Simulation summary

We ran r2SCAN meta-GGA on Cu7Be6 (R-3m) and found that its average volume per atom is 9.7 Å^3/atom.
When cubic TlTaO3 (Pm-3m, cubic) is calculated with r2SCANh, the magnetic moment per atom is 0.00 μB/atom.
When NF3 (I23) is calculated with HSE06 hybrid DFT, the calculated lowest direct bandgap is 9.10 eV.
When trigonal KGa5SnAsP5 (0001) (P3m1, trigonal) is calculated with r2SCAN meta-GGA (remark: may be polar), the surface energy per unit area is 0.61 J m⁻².
We ran r2SCAN+rVV10 on orthorhombic Ba2SrPbTe4 (Pmma, orthorhombic) and found that its enthalpy of formation is -1.67 eV atom⁻¹.
When rhombohedral HfZrOsPdSb2 (R3m, rhombohedral) is calculated with DFT (PBEsol), the magnetic moment per atom is 0.00 μB/atom.
When rhombohedral MgZnSiO4 (R3, rhombohedral) is calculated with fully quasi-harmonic phonons in HSE06 (with r2SCAN's k-mesh correction), the average linear thermal expansion coefficient at 300 K (HSE06, full QHA) is 1.4 ppm/K.
We ran r2SCAN+rVV10 on tetragonal Sr3ON4 (110) (I4/mmm, tetragonal) and found that its ionisation energy is 2.15 eV.
We ran AMSET without the carriers' screening of phonons (r2SCAN's bands fitted to HSE06's, with spin-orbit coupling) on tetragonal Li2HgGeTe4 (I-42m, tetragonal) (temperature: 600, bands: hse06, carriers: electrons, doping: 19) and found that its electron mobility at 600 K (AMSET) is 78 cm² V⁻¹ s⁻¹, its AMSET-calculated n-type mobility at 600 K along the axis with the second-highest mobility is 84 cm² V⁻¹ s⁻¹, its fraction of electron scattering due to polar phonons in the pure crystal at 600 K is 94 %, its electron POP scattering rate at 600 K (undoped crystal) is 100.3 per ps, its μn from AMSET at 600 K and 10¹⁹ electrons/cm³ is 68 cm² V⁻¹ s⁻¹ and its electron conductivity σn at 600 K (10¹⁹ electrons/cm³, AMSET) is 108 S/cm.
When rhombohedral HfMnNi4Ga2 (R-3m, rhombohedral) is calculated with Meep, on r2SCAN, the dense-line contrast of the mask is 94.5 % and the mask's best-focus shift between two pitches is 8.0 nm.
We ran r2SCAN meta-GGA on hexagonal Ta3WN4 (10-10) (P-6m2, hexagonal) and found that its surface energy per unit area is 2.06 J m⁻².
We ran r2SCAN+rVV10 on trigonal Ta2AgB3 (P-3m1, trigonal) and found that its calculated density is 12.26 g/cm^3, its energy relative to the most stable decomposition products is 164 meV per atom, its E_coh is 6.98 eV atom⁻¹ and its total DOS at the Fermi energy is 0.36 per eV per atom.